Computed values

compound	space group	case	method	remark	result	experimental value
La3Cu2Sn2	Immm	(100) surface, 6.6 Å film	r²SCAN+D3(BJ)-ATM	doubtful: it includes the strain energy of another functional's geometry	E$_{surf}$ 1.26 J m-2	-
Sc$_{3}$Hf$_{9}$Al$_{23}$Ga	Cm	-	r²SCAN	-	electronic density of states near the Fermi level (within about 0.4 eV) 0.331 states/eV per atom	-
AuCu$_{2}$GaTe$_{4}$	Amm2	-	GGA-PBEsol	-	V/N 26.6 A^3/atom	-
ordered Mg$_{0.6}$Hg$_{0.4}$Se(100) surface	I-4m2	6.4 Å thick film	HSE	-	ionisation energy 5.74 eV	-
InGa7TeSe7	P3m1	neutral In-on-Ga antisite (site 4 of 7), 48-atom cell	rVV10	-	mean radial shift ⟨Δr⟩ of the defect's first neighbours (negative if inward) 0.150 Å; largest displacement magnitude among host-lattice atoms 0.150 Å	-
NaTl$_{3}$Cu$_{4}$Te$_{2}$O$_{12}$	C2/m	substitutional indium on the thallium site (site 2 of 2), 1 of 6 replaced	r²SCAN	not the ground state	unit-cell parameter a 13.06 Å; cell length b 9.385 Å; cell length c 5.238 Å; doped-site bond distance d$_{avg}$, averaged over the 6 nearest neighbours 2.674 Å; relative change in volume per atom 0.157 %	-
monoclinic Ca2LaRuO6	Pc, No. 7	Sr substituting for Ca (6-fold site), 1/8 substitution	HSE	not the ground state	calculated widest DOS gap near the Fermi level E$_{F}$ 2.432 eV; calculated energy of the lowest unoccupied state relative to the highest occupied state 2.432 eV; net magnetic moment of the simulation cell (spin only) 12 Bohr magnetons; maximum site-projected spin moment 1.878 Bohr magnetons	-
Ti2Pd2Au2InAl	P-4m2	neutral Al vacancy, 32-atom cell, from the pure elements	GGA-PBEsol	-	defect formation enthalpy ΔH$_{f}$ 2.34 eV	-
VIr$_{8}$	I4/mmm	neutral vanadium antisite on the iridium site (next to 11 Ir and 1 V), periodic cell with 27 atoms	r²SCAN	-	electronic density of states near the Fermi level (within about 0.4 eV) 0.887 states/eV per atom	-
Ni$_{3}$AgSn$_{2}$Bi	Cm	-	r²SCAN	-	smallest interatomic separation 2.530 Å	-
CdSnO$_{3}$	R3c	-	HSE	-	Hill-averaged shear modulus G$_{H}$ 81.59 GPa; E$_{VRH}$ 212.3 GPa; elastic constant C$_{11}$ 325.5 GPa; elastic constant C$_{12}$ 153.0 GPa; elastic constant C$_{13}$ 115.8 GPa; elastic constant C$_{33}$ 222.9 GPa	-
Cr$_{23}$C$_{6}$	Fm-3m	-	MACE-MPA-0 (machine-learned potential)	-	formation enthalpy -0.11 eV atom⁻¹	formation enthalpy = -328.44 kJ/mol (298 K)
Ti$_{2}$TaCu$_{6}$(10-10) surface	P6/mmm	12.6 Å thick film	DFT-LDA	-	electronic density of states near the Fermi level (within about 0.2 eV) 0.913 states/eV per atom	-
PdNi$_{4}$Cu$_{4}$(110) surface	I4/mmm	10.7 Å thick film	r²SCAN+rVV10	-	workfunction 4.72 eV	-
CaYCu$_{2}$Ga$_{4}$(110) surface	Amm2	8.9 Å thick film	GGA-PBEsol	-	E$_{surf}$ 1.40 J m-2	-
Sr$_{3}$Bi$_{2}$(11-20) surface	P-3m1	8.4 Å thick film	HSE	-	mean nearest-neighbor separation 3.310 Å; extent of the slab's atomic coordinates along the surface normal 5.973 Å; smallest interatomic separation 3.270 Å	-
In$_{4}$Te$_{2}$SeS	R3m	substitutional tin on the indium site (site 1 of 4), 1 of 16 replaced	HSE06+D3(BJ)	doubtful: it includes the strain energy of another functional's geometry	substitution energy E$_{sub}$ 1.25 eV	-
RbCl$_{3}$	R-3m	-	TM	-	calculated widest DOS gap near the Fermi level E$_{F}$ 2.736 eV; calculated energy of the lowest unoccupied state relative to the highest occupied state 2.736 eV	-
Mg$_{2}$GaSbN$_{4}$	Pmn2$_{1}$	substitutional mercury on the gallium site, 1 of 4 replaced	r²SCAN+rVV10	-	net magnetic moment of the simulation cell (spin only) 1 Bohr magnetons; maximum site-projected spin moment 0.448 Bohr magnetons	-
PbCd2Se3	C2/c	(010) surface, 18.5 Å film	r²SCAN	-	E$_{vac}$ − E$_{CBM}$ 4.06 eV	-
Ti$_{2}$NbAl$_{9}$	Immm	-	GGA-PBEsol	without LO-TO splitting	highest phonon wavenumber at q = 0 (without LO–TO splitting) 354 cm^-1	-
VCr2Mn3	P4/mmm	-	HISS	-	electronic density of states near the Fermi level (within about 0.4 eV) 0.711 states/eV per atom	-
Ga3Al3N4P2	P3m1	C substituting for N (site 3 of 4), 1 in 12	r²SCAN	-	electronic density of states near the Fermi level (within about 0.4 eV) 0.053 states/eV per atom	-
NbGa(001) surface	I4$_{1}$/amd	19.7 Å thick film	r²SCAN+D3(BJ)-ATM	-	workfunction 4.01 eV	-
Au$_{3}$Sb$_{2}$(010) surface	Ibam	22.7 Å thick film	DFT-LDA	doubtful: it includes the strain energy of another functional's geometry	E$_{surf}$ 0.78 J m-2	-
BaMoSbO6	P312	neutral O interstitial, 27-atom cell	SCAN	-	electronic density of states near the Fermi level (within about 0.4 eV) 0.105 states/eV per atom	-
Pt$_{3}$In$_{2}$	P6$_{3}$/mmc	substitutional lutetium on the indium site (site 1 of 3), 1 of 16 replaced	r²SCAN	-	substitution energy E$_{sub}$ -1.71 eV	-
NbMoS$_{2}$Se$_{2}$	Imm2	substitutional nitrogen on the sulfur site (next to 3 Nb), 1 of 8 replaced	r²SCAN+D3(BJ)	-	unit-cell parameter a 3.311 Å; cell length b 25.27 Å; cell length c 5.702 Å; doped-site bond distance d$_{avg}$, averaged over the 3 nearest neighbours 2.007 Å; relative change in volume per atom -0.711 %	-
Au$_{3}$In$_{3}$Sb	R-3	substitutional cadmium on the indium site, 1 of 12 replaced	r²SCAN	doubtful: it includes the strain energy of another functional's geometry	substitution energy E$_{sub}$ 0.07 eV	-
IrCo$_{2}$Al$_{3}$	P4/mmm	substitutional manganese on the iridium site, 1 of 4 replaced	GGA-PBEsol	-	electronic density of states near the Fermi level (within about 0.4 eV) 0.466 states/eV per atom; spin polarization near E$_{F}$ -25.72 %; net magnetic moment of the simulation cell (spin only) 0.887 Bohr magnetons; maximum site-projected spin moment 1.624 Bohr magnetons	-
InAl$_{5}$Te$_{3}$Se$_{3}$	Cm	-	HSE06+D3(BJ)	-	calculated E$_{g}$ 2.29 eV	-
TaW$_{2}$B$_{6}$	R-3m	-	MACE-MPA-0 (machine-learned potential)	-	formation enthalpy -0.29 eV atom⁻¹	-